DFT results

[DFT-r2SCAN] ordered PbSe₀.₂S₀.₈ in I4/m: energy of formation = -0.66 eV per atom